| formula | case | method | remark | result |
|---|---|---|---|---|
| amorphous gallium zinc oxide with an atomic Ga:Zn ratio of 1:2 | Ga atom (neighbours O at 1.81, 1.86 and 1.87 Å; nearest metal Ga at 2.88 Å; 1.9 Å from the defect) at an O vacancy (charge +1; the missing O was bonded to 3 Ga; nearest metals Ga at 1.6 Å, Ga at 1.9 Å, Ga at 2.4 Å, Zn at 3.5 Å and Zn at 3.7 Å) | HSE06 on r2SCAN geometries | not checked against measurements; a learned potential made the glass; this method's Ga and In couplings were 30 to 70% too small in two measured radicals; the isotropic part lacks core polarization; this form is never the stable one in HSE06 | isotropic hyperfine coupling a_iso of gallium-69 873 MHz; ⁶⁹Ga hyperfine tensor principal component with the smallest absolute value 815 MHz; intermediate-magnitude ⁶⁹Ga A-tensor principal component 820 MHz; ⁶⁹Ga hyperfine tensor eigenvalue of greatest magnitude 985 MHz |
| amorphous Ga-Zn oxide (Ga:Zn = 5:1) | Ga atom (neighbours O at 1.90, 1.91, 1.91, 1.97 and 2.01 Å; nearest metal Ga at 2.84 Å; 5.17 Å from the defect) at an O vacancy (charge +1; the missing O was bonded to 3 Ga; nearest metals Ga at 1.9 Å, Ga at 2.1 Å, Ga at 2.4 Å, Ga at 2.4 Å and Ga at 3.2 Å) | LAK on r2SCAN geometries | not checked against measurements; a learned potential made the glass; the isotropic part lacks core polarization; this form is never the stable one in HSE06 | isotropic hyperfine coupling a_iso of gallium-69 34.8 MHz; ⁶⁹Ga hyperfine tensor principal component with the smallest absolute value 32.1 MHz; intermediate-magnitude ⁶⁹Ga A-tensor principal component 32.6 MHz; ⁶⁹Ga hyperfine tensor eigenvalue of greatest magnitude 39.8 MHz |
| amorphous indium gallium oxide with an atomic In:Ga ratio of 3:1 | Ga atom (neighbours O at 1.81, 1.88 and 1.89 Å; nearest metal Ga at 3.29 Å; 1.84 Å from the defect) with the most spin in its sphere at an O vacancy (charge +1; the missing O was bonded to 2 In and 2 Ga; nearest metals Ga at 1.8 Å, Ga at 2.2 Å, In at 2.5 Å, In at 2.6 Å and In at 3.6 Å) | LAK on r2SCAN geometries | not checked against measurements; a learned potential made the glass; it may ionize in a larger cell; the isotropic part lacks core polarization; this form is never the stable one in HSE06 | isotropic hyperfine coupling a_iso of gallium-69 2392 MHz; ⁶⁹Ga hyperfine tensor principal component with the smallest absolute value 2317 MHz; intermediate-magnitude ⁶⁹Ga A-tensor principal component 2319 MHz; ⁶⁹Ga hyperfine tensor eigenvalue of greatest magnitude 2540 MHz |
| amorphous InGaZnO4 | Ga atom (neighbours O at 1.80, 1.87, 1.87 and 1.89 Å; nearest metal Ga at 3.12 Å; 3.16 Å from the defect) at interstitial H (charge 0; as H on metal; nearest metals Zn at 1.9 Å, In at 2.7 Å, Ga at 2.9 Å, Ga at 3.2 Å and In at 3.2 Å) | LAK on r2SCAN geometries | a learned potential made the glass; the structure isn't a minimum in HSE06; the isotropic part lacks core polarization; this form is never the stable one in HSE06 | isotropic hyperfine coupling a_iso of gallium-69 -27.9 MHz; ⁶⁹Ga hyperfine tensor principal component with the smallest absolute value -26.3 MHz; intermediate-magnitude ⁶⁹Ga A-tensor principal component -28.6 MHz; ⁶⁹Ga hyperfine tensor eigenvalue of greatest magnitude -28.7 MHz |
| amorphous gallium zinc oxide with an atomic Ga:Zn ratio of 1:1 | Ga atom (neighbours O at 1.80, 1.83 and 1.87 Å; nearest metal Zn at 2.65 Å; 1.49 Å from the defect) with the most spin in its sphere at an O vacancy (charge +1; the missing O was bonded to 1 Ga and 2 Zn; nearest metals Ga at 1.5 Å, Zn at 2.1 Å, Zn at 2.2 Å, Ga at 2.9 Å and Ga at 3.2 Å) | r2SCAN | not checked against measurements; a learned potential made the glass; this method's Ga and In couplings were 30 to 70% too small in two measured radicals; the isotropic part lacks core polarization; this form is never the stable one in HSE06 | isotropic hyperfine coupling a_iso of gallium-69 1083 MHz; ⁶⁹Ga hyperfine tensor principal component with the smallest absolute value 1022 MHz; intermediate-magnitude ⁶⁹Ga A-tensor principal component 1030 MHz; ⁶⁹Ga hyperfine tensor eigenvalue of greatest magnitude 1197 MHz |
| amorphous 1:3:2 indium-gallium-zinc oxide | Ga atom (neighbours O at 1.84, 1.85, 1.86 and 1.92 Å; nearest metal Zn at 2.82 Å; 4.86 Å from the defect) at an O vacancy holding one H (charge 0; as H on metal; the missing O was bonded to 1 Ga and 3 Zn; nearest metals Zn at 1.4 Å, Ga at 1.8 Å, Ga at 3.2 Å, Zn at 3.4 Å and Ga at 3.6 Å) | r2SCAN | not checked against measurements; a learned potential made the glass; this method's Ga and In couplings were 30 to 70% too small in two measured radicals; the isotropic part lacks core polarization; this form is never the stable one in HSE06 | isotropic hyperfine coupling a_iso of gallium-69 77.4 MHz; ⁶⁹Ga hyperfine tensor principal component with the smallest absolute value 74.6 MHz; intermediate-magnitude ⁶⁹Ga A-tensor principal component 74.7 MHz; ⁶⁹Ga hyperfine tensor eigenvalue of greatest magnitude 82.9 MHz |
| amorphous 1:1:2 indium-gallium-zinc oxide | Ga atom (neighbours O at 1.78, 1.82, 1.87 and 2.03 Å; nearest metal Zn at 2.90 Å; 4.48 Å from the defect) at interstitial H (charge 0; as H on metal; nearest metals Zn at 1.6 Å, Zn at 2.1 Å, Zn at 2.8 Å, Zn at 3.2 Å and In at 3.3 Å) | HSE06 on r2SCAN geometries | a learned potential made the glass; the structure isn't a minimum in HSE06; this method's Ga and In couplings were 30 to 70% too small in two measured radicals; the isotropic part lacks core polarization; this form is never the stable one in HSE06 | isotropic hyperfine coupling a_iso of gallium-69 37.9 MHz; ⁶⁹Ga hyperfine tensor principal component with the smallest absolute value 32.5 MHz; intermediate-magnitude ⁶⁹Ga A-tensor principal component 33.4 MHz; ⁶⁹Ga hyperfine tensor eigenvalue of greatest magnitude 47.7 MHz |
| amorphous Ga-Zn oxide (Ga:Zn = 2:1) | Ga atom (neighbours O at 1.89, 1.92, 1.94 and 2.03 Å; nearest metal Ga at 2.96 Å; 1.88 Å from the defect) with the most spin in its sphere at an O vacancy (charge +1; the missing O was bonded to 3 Ga; nearest metals Ga at 1.6 Å, Ga at 1.8 Å, Ga at 1.9 Å, Ga at 3.3 Å and Zn at 3.5 Å) | LAK on r2SCAN geometries | not checked against measurements; a learned potential made the glass; it may ionize in a larger cell; the isotropic part lacks core polarization; this form is never the stable one in HSE06 | isotropic hyperfine coupling a_iso of gallium-69 1364 MHz; ⁶⁹Ga hyperfine tensor principal component with the smallest absolute value 1316 MHz; intermediate-magnitude ⁶⁹Ga A-tensor principal component 1319 MHz; ⁶⁹Ga hyperfine tensor eigenvalue of greatest magnitude 1457 MHz |
| amorphous 1:3:6 indium-gallium-zinc oxide | Ga atom (neighbours O at 1.79, 1.84 and 1.87 Å; nearest metal Ga at 2.62 Å; 2.55 Å from the defect) with the most spin in its sphere at an O vacancy (charge +1; the missing O was bonded to 1 Ga and 3 Zn; nearest metals Zn at 2.1 Å, Zn at 2.2 Å, Zn at 2.5 Å, Ga at 2.5 Å and Ga at 3.1 Å) | HSE06 on r2SCAN geometries | not checked against measurements; a learned potential made the glass; this method's Ga and In couplings were 30 to 70% too small in two measured radicals; the isotropic part lacks core polarization; this form is never the stable one in HSE06 | isotropic hyperfine coupling a_iso of gallium-69 1034 MHz; ⁶⁹Ga hyperfine tensor principal component with the smallest absolute value 956 MHz; intermediate-magnitude ⁶⁹Ga A-tensor principal component 962 MHz; ⁶⁹Ga hyperfine tensor eigenvalue of greatest magnitude 1183 MHz |
| amorphous 3:1:2 indium-gallium-zinc oxide | Ga atom (neighbours O at 1.84, 1.85, 1.86 and 2.03 Å; nearest metal Ga at 2.82 Å; 1.96 Å from the defect) at an O vacancy holding one H (charge 0; as H on metal; the missing O was bonded to 2 In, 1 Ga and 1 Zn; nearest metals Zn at 1.9 Å, Ga at 2.0 Å, In at 2.1 Å, In at 2.2 Å and Ga at 3.7 Å) | r2SCAN | not checked against measurements; a learned potential made the glass; it may ionize in a larger cell; this method's Ga and In couplings were 30 to 70% too small in two measured radicals; the isotropic part lacks core polarization; this form is never the stable one in HSE06 | isotropic hyperfine coupling a_iso of gallium-69 122 MHz; ⁶⁹Ga hyperfine tensor principal component with the smallest absolute value 112 MHz; intermediate-magnitude ⁶⁹Ga A-tensor principal component 114 MHz; ⁶⁹Ga hyperfine tensor eigenvalue of greatest magnitude 141 MHz |
| amorphous 2:3:1 indium-gallium-zinc oxide | Ga atom (neighbours O at 1.82, 1.84, 1.88 and 1.88 Å; nearest metal Zn at 3.01 Å; 2.92 Å from the defect) at interstitial H (charge 0; as H on metal; nearest metals Zn at 1.8 Å, Ga at 2.6 Å, Ga at 2.7 Å, Ga at 2.9 Å and Zn at 3.1 Å) | r2SCAN | a learned potential made the glass; this method's Ga and In couplings were 30 to 70% too small in two measured radicals; the isotropic part lacks core polarization; this form is never the stable one in HSE06 | isotropic hyperfine coupling a_iso of gallium-69 -23.9 MHz; ⁶⁹Ga hyperfine tensor principal component with the smallest absolute value -23.3 MHz; intermediate-magnitude ⁶⁹Ga A-tensor principal component -23.7 MHz; ⁶⁹Ga hyperfine tensor eigenvalue of greatest magnitude -24.7 MHz |
| amorphous indium gallium oxide with an atomic In:Ga ratio of 1:5 | Ga atom (neighbours O at 1.87, 1.88 and 1.88 Å; nearest metal Ga at 3.12 Å; 1.55 Å from the defect) with the most spin in its sphere at an O vacancy (charge +1; the missing O was bonded to 3 Ga; nearest metals Ga at 1.5 Å, Ga at 2.4 Å, Ga at 2.7 Å, Ga at 2.8 Å and Ga at 3.1 Å) | LAK on r2SCAN geometries | not checked against measurements; a learned potential made the glass; it may ionize in a larger cell; the isotropic part lacks core polarization; this form is never the stable one in HSE06 | isotropic hyperfine coupling a_iso of gallium-69 3661 MHz; ⁶⁹Ga hyperfine tensor principal component with the smallest absolute value 3593 MHz; intermediate-magnitude ⁶⁹Ga A-tensor principal component 3595 MHz; ⁶⁹Ga hyperfine tensor eigenvalue of greatest magnitude 3795 MHz |
| amorphous indium gallium oxide with an atomic In:Ga ratio of 2:1 | Ga atom (neighbours O at 1.84, 1.88 and 1.89 Å; nearest metal Ga at 3.13 Å; 1.81 Å from the defect) with the most spin in its sphere at an O vacancy (charge +1; the missing O was bonded to 2 In and 2 Ga; nearest metals Ga at 1.8 Å, In at 2.5 Å, Ga at 2.6 Å, In at 2.8 Å and Ga at 3.4 Å) | LAK on r2SCAN geometries | not checked against measurements; a learned potential made the glass; it may ionize in a larger cell; the isotropic part lacks core polarization; this form is never the stable one in HSE06 | isotropic hyperfine coupling a_iso of gallium-69 2661 MHz; ⁶⁹Ga hyperfine tensor principal component with the smallest absolute value 2587 MHz; intermediate-magnitude ⁶⁹Ga A-tensor principal component 2588 MHz; ⁶⁹Ga hyperfine tensor eigenvalue of greatest magnitude 2809 MHz |
| amorphous Ga2O3 | Ga atom (neighbours O at 1.87, 1.90, 1.99 and 2.01 Å; nearest metal Ga at 2.75 Å; 2.1 Å from the defect) with the most spin in its sphere at interstitial H (charge 0; as a hydroxyl; nearest metals Ga at 2.1 Å, Ga at 2.5 Å, Ga at 2.6 Å, Ga at 3.0 Å and Ga at 3.0 Å) | LAK on r2SCAN geometries | not checked against measurements; a learned potential made the glass; it may ionize in a larger cell; the isotropic part lacks core polarization; this form is never the stable one in HSE06 | isotropic hyperfine coupling a_iso of gallium-69 2612 MHz; ⁶⁹Ga hyperfine tensor principal component with the smallest absolute value 2543 MHz; intermediate-magnitude ⁶⁹Ga A-tensor principal component 2543 MHz; ⁶⁹Ga hyperfine tensor eigenvalue of greatest magnitude 2751 MHz |
| amorphous indium gallium oxide with an atomic In:Ga ratio of 1:2 | Ga atom (neighbours O at 1.86, 1.86 and 1.88 Å; nearest metal Ga at 2.76 Å; 1.92 Å from the defect) with the most spin in its sphere at an O vacancy (charge +1; the missing O was bonded to 4 Ga; nearest metals Ga at 1.9 Å, Ga at 2.3 Å, Ga at 2.3 Å, Ga at 2.4 Å and Ga at 3.2 Å) | HSE06 on r2SCAN geometries | not checked against measurements; a learned potential made the glass; this method's Ga and In couplings were 30 to 70% too small in two measured radicals; the isotropic part lacks core polarization; this form is never the stable one in HSE06 | isotropic hyperfine coupling a_iso of gallium-69 2059 MHz; ⁶⁹Ga hyperfine tensor principal component with the smallest absolute value 1977 MHz; intermediate-magnitude ⁶⁹Ga A-tensor principal component 1978 MHz; ⁶⁹Ga hyperfine tensor eigenvalue of greatest magnitude 2223 MHz |
| amorphous 1:4:1 indium-gallium-zinc oxide | Ga atom (neighbours O at 1.84, 1.85, 1.86 and 1.90 Å; nearest metal Ga at 3.13 Å; 3.4 Å from the defect) at interstitial H (charge 0; as a hydroxyl; nearest metals Ga at 2.1 Å, Ga at 2.4 Å, Zn at 2.4 Å, Ga at 2.6 Å and Ga at 3.3 Å) | HSE06 on r2SCAN geometries | not checked against measurements; a learned potential made the glass; it may ionize in a larger cell; this method's Ga and In couplings were 30 to 70% too small in two measured radicals; the isotropic part lacks core polarization; this form is never the stable one in HSE06 | isotropic hyperfine coupling a_iso of gallium-69 33.3 MHz; ⁶⁹Ga hyperfine tensor principal component with the smallest absolute value 32.5 MHz; intermediate-magnitude ⁶⁹Ga A-tensor principal component 33.0 MHz; ⁶⁹Ga hyperfine tensor eigenvalue of greatest magnitude 34.4 MHz |
| amorphous In-Ga oxide (In:Ga = 1:1) | Ga atom (neighbours O at 1.83, 1.84, 1.86 and 1.88 Å; nearest metal In at 2.99 Å; 5.71 Å from the defect) at interstitial H (charge 0; as a hydroxyl; nearest metals Ga at 2.4 Å, Ga at 2.6 Å, In at 2.7 Å, In at 2.8 Å and Ga at 2.8 Å) | r2SCAN | not checked against measurements; a learned potential made the glass; this method's Ga and In couplings were 30 to 70% too small in two measured radicals; the isotropic part lacks core polarization; this form is never the stable one in HSE06 | isotropic hyperfine coupling a_iso of gallium-69 50.1 MHz; ⁶⁹Ga hyperfine tensor principal component with the smallest absolute value 47.6 MHz; intermediate-magnitude ⁶⁹Ga A-tensor principal component 47.7 MHz; ⁶⁹Ga hyperfine tensor eigenvalue of greatest magnitude 55.0 MHz |
| amorphous gallium zinc oxide with an atomic Ga:Zn ratio of 1:5 | metal with the most spin at an O vacancy holding one H (charge 0; with one electron trapped on metals) | LAK on r2SCAN geometries | not checked against measurements; a learned potential made the glass; the isotropic part lacks core polarization; such forms are almost never the stable ones; some sites may ionize in a larger cell; some sites aren't minima in HSE06 | isotropic ⁶⁹Ga hyperfine coupling (mean over 6 sites where that is Ga) 1633 MHz; isotropic ⁶⁹Ga hyperfine coupling (lowest of 6 sites where that is Ga) 1056 MHz; isotropic ⁶⁹Ga hyperfine coupling (highest of 6 sites where that is Ga) 2250 MHz; scatter (1σ) of the isotropic ⁶⁹Ga hyperfine coupling (over 6 sites where that is Ga) 446 MHz |